Calculated properties

We ran r2SCAN+U on ZnNiAs2O7 (P21/c, no. 14) and found that its net spin moment is 0.00 μB per atom.
We ran the study of adsorption in HSE06 (starting from r2SCAN's structures) on Ba3Au4Ge4(114) surface (Immm, no. 71) and found that its HSE06-calculated hydrogen adsorption energy ΔE_H is -0.16 eV, its HSE06-calculated nitrogen adsorption energy ΔE_N is 0.38 eV and its difference in adsorption energies (H minus N) at the HSE06 level is -0.54 eV.
We ran DFT-r2SCAN on GdCuZn2(001) surface (Pnma, no. 62) (remark: on (001), C next to Gd, H to Cu and Gd) and found that its r2SCAN E_act for surface dissociation of CH4 (gas-phase initial state) is 0.706 eV, its r2SCAN CH4* dissociation barrier is 0.94 eV, its transition-state (TS) energy for CH4 splitting at the r2SCAN level is 0.71 eV and its r2SCAN dissociative adsorption energy of CH4 (adjacent fragments) is -0.09 eV.
When Ce2Co3Ru (R-3m) is calculated with DFT-r2SCAN, the ρ is 9.60 g/cm³, the E_hull (compound itself excluded from the hull) is 45 meV atom⁻¹, the atomisation energy per atom is 4.92 eV atom⁻¹ and the density of states at the Fermi level is 1.03 per eV per atom.